Simulation summary

| crystal | space group | functional | result |
|---|---|---|---|
| RaMn2F6 | P-31m | r²SCAN+U | magnetisation 0.75 T |
| Sr2La3Co4FeO15 | R3m, #160 | r²SCAN+U | magnetisation 0.45 T; spin polarisation at Fermi level 100 % |
| Li3Tl3CrBr8 | C2/m | r²SCAN+U+rVV10 | magnetisation 0.11 T |
| Cd2Fe2O7 | Fd-3m, #227 | r²SCAN+U | magnetisation 0.59 T |